La2Pd5Zn2 in #123, strontium atom occupying a lanthanum lattice site (SrLa) (16-fold site), sublattice concentration 1/8 | HSE06 hybrid DFT | electronic DOS in a window of about ±0.4 eV centered on the Fermi energy: 0.350 states/eV per atom
Hf6NiTe2 in P31m, P substituting for Te, 1 in 6 | TM | electronic DOS in a window of about ±0.4 eV centered on the Fermi energy: 0.626 states/eV per atom
B2Fe5Si in #140 | DFT (PBEsol) (remark: doubtful: it relaxed to a cell whose proportions differ from the given one's by over 8%) | electronic DOS in a window of about ±0.4 eV centered on the Fermi energy: 0.912 states/eV per atom | spin polarisation near the Fermi level: -40.14 % | largest atomic spin magnetic moment: 1.867 μB
6R-tantalum(IV) selenide, tellurium atom occupying a selenium lattice site (TeSe) (site 1 of 4), sublattice concentration 1/16 | HSE06+D3(BJ) (remark: doubtful: the cells may differ in a second way, such as a distortion that only some of them made, so their differences needn't come from the stated change) | electronic DOS in a window of about ±0.4 eV centered on the Fermi energy: 0.382 states/eV per atom
Sr2CoAuN in P4/mmm, neutral Au-on-Sr antisite, 30-atom cell | r²SCAN+rVV10 | electronic DOS in a window of about ±0.4 eV centered on the Fermi energy: 0.428 states/eV per atom
Pd2Sn4Sb in R-3m, neutral Sn-on-Sb antisite, 28-atom cell | r2SCAN meta-GGA | electronic DOS in a window of about ±0.4 eV centered on the Fermi energy: 0.429 states/eV per atom
BPd2 in #58 | optB88-vdW | electronic DOS in a window of about ±0.4 eV centered on the Fermi energy: 0.272 states/eV per atom
Co4IrPd2PtSi4 in #121 | HSE06 hybrid DFT | electronic DOS in a window of about ±0.4 eV centered on the Fermi energy: 0.352 states/eV per atom